When the removal of one surface atom as SiF(g) on H-passivated Si(110) (one H per top Si atom) in which 2.4 H/nm² have been swapped for F (1.25 nm² surface cell) is calculated with HSE06//r2SCAN+rVV10 (remark: not checked against measurements; an upper bound), the removal energy (at the easiest site found, with any ligands taken from the surface) is 5.48 eV.